Calculated properties

| crystal | space group | case | functional | remark | result |
|---|---|---|---|---|---|
| Si(100)-(2×1), with one H on each dimer atom versus methylated amorphous SiO2 (a model of SiOCH), with 2.8 Si-CH3 and 1.4 OH per nm² | - | initial uptake of SiH2I2 with no inhibitor, precursor at 10 Pa | transition-state theory on ωB97M-V//r²SCAN+rVV10 (no better than guessing on published processes) | r2SCAN+rVV10 missed its lab check on sticking probabilities; first steps on ideal surfaces, not a film's selectivity; one patch of a glass that a learned potential made; the limits are for a further step that takes 1 s or no time; the slab may have a lower form; this approach missed its lab check on selectivity; uptake on H-terminated Si is rough | lower bound of the common logarithm of the H-terminated Si to SiOCH uptake-rate ratio at T = 250 °C -7.0; lower bound of the common logarithm of the H-terminated Si to SiOCH uptake-rate ratio at T = 400 °C -5.0; lower bound of the common logarithm of the H-terminated Si to SiOCH uptake-rate ratio at T = 550 °C -3.8; upper limit of log10 selectivity (ratio of uptake rates) for H-terminated Si over SiOCH at 250 °C -5.5; upper limit of log10 selectivity (ratio of uptake rates) for H-terminated Si over SiOCH at 400 °C -3.9; upper limit of log10 selectivity (ratio of uptake rates) for H-terminated Si over SiOCH at 550 °C -2.8 |
| CH₂NH(ads) → CH₂N(ads) + H(ads) on Si-terminated IrSi(011) (axes b < a < c) | - | - | RPBE//rev-vdW-DF2 | - | energy barrier for the surface reaction from the adsorbed initial state 0.94 eV; transition-state energy relative to the gas-phase reactant -0.02 eV |
| In-Ga-Zn oxide (amorphous, 2:3:1 metal atomic ratio) | - | In atom (with a share of the trapped electrons; neighbours O at 2.11, 2.16 and 2.21 Å; nearest metal Ga at 2.68 Å; 3.5 Å from the defect) at interstitial H (charge -1; as a hydroxyl; nearest metals Ga at 2.4 Å, In at 2.6 Å, Ga at 2.6 Å, In at 3.0 Å and Zn at 3.1 Å) | r2SCAN meta-GGA | such values missed their lab check, which had only other elements; a learned potential made the glass; metals trap two of the electrons, and in HSE06 such forms are almost never as stable as charge +1 | ¹¹⁵In nuclear quadrupole coupling constant (C_Q) -341 MHz; η (EFG) 0.59 |
| gaseous MoF3Cl | - | name: chlorotrifluoromolybdenum | ωB97X-D3(BJ) | - | stockholder (Hirshfeld) charge on Mo 0.91 e; charge on each fluorine atom by Hirshfeld partitioning -0.24 e; stockholder (Hirshfeld) charge on Cl -0.18 e; Hirshfeld spin population on the Mo atom 1.58; Hirshfeld spin population ρ_spin of each F 0.09; Hirshfeld spin population on the Cl atom 0.14 |
| N_O in amorphous In-Ga-Zn-O (In:Ga:Zn = 2:1:2) | - | at an O site originally bonded to Zn at 2.03 Å, Zn at 2.08 Å, In at 2.11 Å, In at 2.25 Å | DD-PBE0 | a learned potential made the glass; not checked against measurements, and a related check on crystals missed; a single hole may be bound too weakly; one site in one model | (+/0) level's depth below the conduction band minimum 1.04 eV; (0/-) level's depth below the conduction band minimum 1.08 eV; (+/0) level relative to the valence band maximum 2.18 eV; (0/-) level relative to the valence band maximum 2.13 eV |
| clean TiN(100) surface | - | tetrakis(dimethylamido)hafnium adsorbed on a full inhibitor layer of butanal (bound by butanal → C4H7O* + ½ H2; 5.6 per nm²), 1.78 nm² cell | r²SCAN+rVV10 | - | d(Hf_mol···H_inh), shortest 3.07 Å; precursor Hf height above the top non-hydrogen atom of the undisturbed layer 2.2 Å; total Bader charge of the adsorbed molecule 0.02 e |
| gas-phase dissociative ionization e⁻ + MoCl4(NCMe) → MoCl4 + MeCN⁺ + 2 e⁻ | - | NCMe: acetonitrile | B2GP-PLYP-D3(BJ)//ωB97X-D3(BJ) | not checked against measurements | thermodynamic energy threshold E_thr at 0 K 12.94 eV |
| amorphous Al2O3 with 7.2 OH per nm² | - | reaction [C2H3O2]* + Hf(NMe2)4 → NMe2* + [C2H3O2]Hf(NMe2)3* (Hf(NMe2)4 = tetrakis(dimethylamido)hafnium) at a full inhibitor layer of acetic acid (bound by AcOH + OH* → C2H3O2* + H2O; 5.4 per nm²), less one molecule per cell,, 1.11 nm² cell | HSE06-D3(BJ)//r²SCAN+rVV10 | not checked against measurements; in the adsorbed product the ligand only bridges to the surface; one patch of a glass that a learned potential made; the reference layer relaxed to a lower form; the slab has a lower form | E(adsorbed products) − E(separated reactants) -0.63 eV |
| 2×1 reconstruction of Si(100) with one OH and one H coadsorbed on each dimer and OH at the same end of every dimer in a row | - | reaction O-H* + Ru(EtCp)2 → O-Ru(EtCp)* + EtCpH (Ru(EtCp)2 = bis(ethylcyclopentadienyl)ruthenium) at a full inhibitor layer of (dimethylamino)trimethylsilane (bound by SiMe3(NMe2) + H* → SiC3H9* + C2H7N; 3.4 per nm²), less one molecule per cell,, 1.18 nm² cell, gas at 10 Pa | transition-state theory on r²SCAN+rVV10 | not checked against measurements; a higher saddle may lie on the way; a spectator ligand has slipped on or left its metal; an unconfirmed saddle; the separated products may be too high; with estimated vibrations | base-10 logarithm of the per-site net rate in s⁻¹ at 150 °C, assuming no competing reactions -39.1; base-10 logarithm of the per-site net rate in s⁻¹ at 250 °C, assuming no competing reactions -32.3; base-10 logarithm of the per-site net rate in s⁻¹ at 350 °C, assuming no competing reactions -27.6 |
| CHC(CF₃)O* + O* → CC(CF₃)O* + OH* step on the (0001) surface of Ru | - | - | rev-vdW-DF2 | not checked against measurements | reaction energy with each species adsorbed separately 0.57 eV |
| BN | F4̄3m | in tension along [100], other stresses relaxed | RPBE | past the first instability in r2SCAN | σ_true at 27.5% tensile strain 150.6 GPa; σ_true at 30% tensile strain 157.4 GPa; σ_true at 32.5% tensile strain 162.8 GPa; σ_true at 35% tensile strain 167.0 GPa; σ_true at 37.5% tensile strain 169.9 GPa; σ_true at 40% tensile strain 171.7 GPa |
| amorphous In-Ga-Zn oxide (In:Ga:Zn = 1:1:2) | - | Zn atom (bonded to 3 O; to 4 O without the defect; 3.28 Å from the defect) at interstitial H (charge -1; as a hydroxyl; nearest metals Ga at 2.5 Å, Zn at 2.8 Å, In at 2.9 Å, Ga at 3.0 Å and Zn at 3.3 Å) | HSE06 on r²SCAN geometries | such values missed their lab check; a learned potential made the glass; metals trap two of the electrons, and in HSE06 such forms are almost never as stable as charge +1; includes a lasting rearrangement of the glass | ⁶⁷Zn quadrupolar coupling constant C_Q 22.3 MHz |